Simulation summary

## orthorhombic BeCN2 (Pnma, orthorhombic), V_{Be}[0] center, beryllium chemical potential at its upper limit
DFT (r2SCAN) results
formation energy: 4.4 eV

## Mn5FeCr6N12 (Cmmm), neutral N vacancy, N-rich
DFT (r2SCAN) results
formation energy: 1.3 eV

## ScHf3Co2 (Fd-3m), neutral Sc vacancy, Sc-rich
DFT (r2SCAN) results
formation energy: 1.8 eV

## hexagonal V4GaSiC2 (P-6m2, hexagonal), Vac_{C}[0] center, carbon chemical potential at its upper limit
DFT (r2SCAN) results
formation energy: 2.4 eV

## orthorhombic La4N2S3 (Pnnm, orthorhombic), V_{La}[0] center, lanthanum chemical potential at its upper limit
DFT (r2SCAN) results
formation energy: 6.5 eV

## rhombohedral MnCoAl2 (R-3m, rhombohedral), V_{Mn}[0] center, manganese chemical potential at its upper limit
DFT (r2SCAN) results
formation energy: 0.5 eV

## tetragonal Ca2SnTe3 (I4/mmm, tetragonal), V_{Ca}[0] center, calcium chemical potential at its upper limit
DFT (r2SCAN) results
formation energy: 3.7 eV

## rhombohedral HfVO3 (R-3, rhombohedral), Vac_{O}[0] center, oxygen chemical potential at its upper limit
DFT (r2SCAN) results
formation energy: 6.5 eV

## AgInSnSeS3 (Ima2), neutral Ag vacancy, Ag-rich
DFT (r2SCAN) results
formation energy: 1.4 eV

## monoclinic Ti2Si2O7 (C2/m, monoclinic), V_{Ti}[0] center, titanium chemical potential at its upper limit
r2SCANh results
formation energy: 4.0 eV

## tetragonal W2NiRu (P4/mmm, tetragonal), V_{Ni}[0] center, nickel chemical potential at its upper limit
DFT (r2SCAN) results
formation energy: 3.2 eV

## monoclinic Sc2Mo3O12 (scandium molybdate) (P2/c, monoclinic), V_{Mo}[0] center, molybdenum chemical potential at its upper limit
DFT (r2SCAN) results
formation energy: 11.8 eV

## monoclinic Ag2Te2S (C2/m, monoclinic), V_{Ag}[0] center, silver chemical potential at its upper limit
r2SCAN+rVV10 results
formation energy: 0.2 eV

## trigonal Be4AlC2N (P3m1, trigonal), V_{N}[0] center, nitrogen chemical potential at its upper limit
DFT (r2SCAN) results
formation energy: 4.9 eV

## Ni5PtZn2 (I4/mmm), neutral Ni vacancy, Ni-rich
DFT (r2SCAN) results
formation energy: 1.2 eV

## triclinic La8Sc8SbAsSe12S8Br2 (P1, triclinic), V_{Sc}[0] center, scandium chemical potential at its upper limit
DFT (r2SCAN) results
formation energy: 4.0 eV